orthorhombic ordered BaSe0.5S0.5 [Pmmn] / r²SCAN+rVV10 / electron density of states mass 1.0 m_e / effective density of conduction states at 300 K 2.5e+19 per cm³ / distance to the next conduction band 0.00 eV / hole mass 0.86 m_e / hole density of states mass 2.2 m_e / effective density of valence states at 300 K 8.1e+19 per cm³
orthorhombic SrCa2SnH2 [Cmcm] / r²SCAN / calculated least direct gap with spin-orbit coupling 0.29 eV
monoclinic Sr4MoO6 [C2/c] / r²SCAN+U / elastic constant (C11) 194 GPa / elastic constant (C12) 67.0 GPa / elastic constant (C13) 68.8 GPa / elastic constant (C22) 152 GPa / elastic constant (C23) 63.7 GPa / elastic constant (C33) 178 GPa
Zr3Co8Ni [R3m] / r²SCAN + SOC / orbital moments (spins along c, Ni) 0.026 μB / orbital moments (spins along a, Ni) 0.031 μB
tetragonal BaMg2GaSi [I4mm] / r²SCAN / states at the Fermi level per eV per atom of its element (Ba 5d) 0.36 / states at the Fermi level per eV per atom of its element (Ga 4s) 0.016 / states at the Fermi level per eV per atom of its element (Ga 4p) 0.69 / states at the Fermi level per eV per atom of its element (Si 3p) 0.25
NbV5Sn2 [P-4m2] / r²SCAN / calculated band gap with spin-orbit coupling 0.00 eV
trigonal CaPtGeO6 [P-31c] / r²SCAN + SOC / orbital moments (spins along c, Pt) 0.069 μB / orbital moments (spins along c, O) 0.011 μB / orbital moments (spins along [1 −1 0], Pt) 0.118 μB / orbital moments (spins along [1 −1 0], O) 0.013 μB
tetragonal Ag2BeGeSe4 [I-4] / r²SCAN / elastic constant (C16) -0.2 GPa
NiAsTe [P21/c] / r²SCAN / plasma frequency 4.12 eV / rms Fermi velocity 4.72 ×10⁵ m/s / resistivity times mean free path 14.7 ×10⁻¹⁶ Ω m² / lowest plasma frequency 3.34 eV / highest plasma frequency 4.61 eV / resistivity times mean free path along best axis 11.9 ×10⁻¹⁶ Ω m²
monoclinic LiPO3 (lithium metaphosphate) [P2_1/c] / r²SCAN shifted to the HSE06 gap / refractive index at long wavelengths 1.53 / electronic permittivity 2.34 / refractive index at 589 nm 1.54 / birefringence at long wavelengths 0.028 / birefringence at 589 nm 0.029 / Abbe number 85
hexagonal Nb6NiAl2 [P-62m] / r²SCAN / reflectance (450 nm) 54 % / reflectance (550 nm) 57 % / reflectance (633 nm) 59 % / reflectance (650 nm) 59 %
orthorhombic WIr2Pt [Ama2] / r²SCAN / wavelength (dip in reflectance) 670 nm / reflectance (dip in reflectance) 56 %
C14H18Cl2N2S2 [P21/c] / r²SCAN+rVV10 shifted to the HSE06 gap / refractive index at long wavelengths 1.76 / electronic permittivity 3.09 / refractive index at 589 nm 1.80 / birefringence at long wavelengths 0.213 / birefringence at 589 nm 0.246 / Abbe number 22
orthorhombic La3AgAu3 [Imm2] / r²SCAN / interband ε2 (3 eV) 6.1 / interband ε2 (5 eV) 6.3
KLiThSe3 [Cmcm] / r²SCAN+rVV10 / formation energy -1.79 eV/atom
rhombohedral V6Mo [R-3] / r²SCAN / electrons per atom (filled shells, V 3d) 4.0 / band centre from the Fermi level (filled shells, V 3d) -1.37 eV / electrons per atom (filled shells, Mo 4d) 5.5 / band centre from the Fermi level (filled shells, Mo 4d) -2.30 eV